Simulation summary

Pb3S2Se (space group P-1, triclinic), neutral Se_{S} center (site 3 of 3), supercell size: 36 atoms, reference: pure elements
functional: PET-OMat-S (machine-learned potential)
formation energy: -0.02 eV

MgZnGa4O8 (space group F-43m, cubic), neutral V_{Ga} center, supercell size: 28 atoms, reference: pure elements
functional: vdW-DF-C09
remark: doubtful: it includes the strain energy of another functional's geometry
formation energy: 9.46 eV

In2GaAs2Sb (space group P-3m1), neutral Sb vacancy, under -0.8% of biaxial strain in the (0001) plane (on the ordered crystal's own axes), 24-atom cell, from the pure elements
functional: r2SCAN meta-GGA
remark: doubtful: it includes the strain energy of another functional's geometry
formation energy: 0.07 eV

GaSb (space group P3m1, trigonal), neutral V_{Ga} center, 36-atom cell, Sb-rich growth conditions
functional: r2SCAN+D4
remark: doubtful: it includes the strain energy of another functional's geometry
formation energy: 1.89 eV

Au4In7Sb (space group Amm2, orthorhombic), neutral V_{In} center (site 2 of 5), supercell size: 24 atoms, reference: pure elements
functional: LAK
remark: doubtful: it includes the strain energy of another functional's geometry
formation energy: 0.05 eV

GeSiN2O (space group Cm, monoclinic), neutral V_{O} center, -1.5% biaxial strain in the (001) plane of the ordered structure, 35-atom supercell, referenced to the pure elements
functional: SevenNet-l3i5 (machine-learned potential)
formation energy: 4.25 eV

SnGe4C (space group P3m1), neutral Ge vacancy (next to 4 Ge), 24-atom cell, from the pure elements
functional: LAK
remark: doubtful: it includes the strain energy of another functional's geometry
formation energy: 0.48 eV

BaFe2Se3 (space group Cmcm, orthorhombic), neutral V_{Ba} center, supercell size: 24 atoms, reference: pure elements
functional: SevenNet-0 (machine-learned potential)
remark: doubtful: it relaxed to a cell whose proportions differ from the given one's by over 8%
formation energy: 3.99 eV